Simulation summary

1. CdGaSbSe (R3m): r2SCAN+rVV10 mean atomic volume 28 Å3/atom